trigonal Sr₂ZnO₃ (P3̄m1, No. 164), in the unit cell of Ca₂ZnO₃
functional: PBEsol
VRH shear modulus G: 62.83 GPa
Hill Young's modulus EH: 171.8 GPa
c11: 270.9 GPa
c12: 193.8 GPa
c13: 179.1 GPa

trigonal Sc₂CF₂ (P3̄m1, No. 164)
functional: r²SCAN+rVV10
remark: doubtful
harmonic mean of the directional hole effective masses: 1.072 m0
c33: 60.05 GPa
Hill-averaged Poisson ratio: 0.210
longitudinal sound speed in the polycrystalline material: 6.752 km s⁻¹

cubic HfFeRhIn (F4̄3m, No. 216)
functional: HSE06
remark: doubtful
computed E_gap: 0.58 eV

Ta3WSi2C6 (P3m1)
functional: LDA
density of electronic states g(E) within roughly 0.4 eV on either side of the Fermi level: 0.397 states/eV per atom

hexagonal BN (P6̄m2, No. 187), uniaxially strained by +3% along [11̄00]
functional: GFN1-xTB (tight binding)
remark: doubtful
electron effective mass m*: 1.31 m0

orthorhombic Al₅Sb₃Se₃ (Pmm2, No. 25), uniaxially strained by +2.4% along [010]
functional: r2SCAN
computed minimum direct band gap: 1.154 eV

tetragonal Ca₂Ir₃As₄ (P4mm, No. 99), uniaxially strained by -1.5% along [001]
functional: r2SCAN
V/N: 19.0 A^3/atom

trigonal MgCdZn₄Se₆ (P3m1, No. 156)
functional: HSE06
computed E_gap: 1.99 eV

Ru3Co2Ni5 (R-3m)
functional: MACE-MPA-0 (machine-learned potential)
remark: without LO-TO splitting
maximum zone-center phonon frequency (no LO-TO splitting): 242 cm^-1

Cd2SSe (R-3m), +4.5% shear strain between [1-100] and [11-20]
functional: PBEsol+D3
computed E_gap: 0.00 eV

Mn2FePtNi2 (P4mm)
functional: optB88-vdW
total magnetic moment per atom: 1.95 Bohr magnetons per atom

rhombohedral LaYO₃ (R3̄, No. 148), R3̄ ordered phase, 61% dissimilar pairs
functional: WC
remark: doubtful: a label or description may not fit the structure that was computed
computed E_gap: 3.98 eV